| Crystal | Case | Functional | Spin-squared expectation value ⟨S²⟩ at 0.8 Å | Spin-squared expectation value ⟨S²⟩ at 0.9 Å | Spin-squared expectation value ⟨S²⟩ at 1 Å | Spin-squared expectation value ⟨S²⟩ at 1.1 Å | Spin-squared expectation value ⟨S²⟩ at 1.2 Å | Spin-squared expectation value ⟨S²⟩ at 1.3 Å |
|---|---|---|---|---|---|---|---|---|
| Zr–Te pair (neutral atoms, isolated) | lowest-energy state found, separate α and β spatial orbitals | scalar-relativistic r2SCAN | 0.00 | 0.00 | 0.00 | 0.00 | 2.01 | 2.01 |